We ran r²SCAN+rVV10 on a (102) slab of tetragonal MgCdSi2P4 in I-4, #82 and found that its E_surf is 1.01 J m-2.

We ran HSEsol on Ag4Cu4Al8Te15Se in P1 and found that its calculated band gap is 2.07 eV.

When AlSiTe3 in P-31m is calculated with r²SCAN+rVV10, the elastic shear modulus is 18 GPa and the Young's modulus of elasticity is 45 GPa.

We ran RPA, on RPBE's structures on a (111) slab of tetragonal intermetallic RhCd2 in P4/mmm, #123 (sites: 1) (remark: relaxed again to a volume 9% larger than its try's) and found that its ΔE_ads of OH at the RPA level is 0.15 eV.

We ran DFT-HSE06 on triclinic Hg7Cd8ReTe8S8 in P1, #1 and found that its calculated band gap is 0.75 eV.

When tetragonal Nb3Sb2Te5 in P4_2/mnm, #136 is calculated with DFT-r2SCAN, the formation energy is -0.47 eV atom⁻¹.

We ran DFT-PBEsol on the (021) surface of ZrAu3 in Pmmn and found that its E_surf is 1.30 J m-2.

We ran DFT-HSE06 on orthorhombic copper(II) chromate in Cmcm, #63 and found that its position of the strongest Raman peak above 50 cm⁻¹ (HSE06) is 1065 cm⁻¹, its HSE06 differential Raman cross section per unit volume of the most intense peak above 50 cm⁻¹ is 428.4 10⁻⁹ per cm and steradian, its sum of HSE06 scattering efficiencies of all Raman peaks above 50 cm⁻¹ excluding longitudinal optical phonons is 1651.3 10⁻⁹ per cm and steradian, its integrated intensity of the strongest Raman mode normalized to the total spectral area, calculated with HSE06 is 26 % and its highest Γ-point phonon frequency without LO–TO splitting (HSE06) is 1079 cm⁻¹.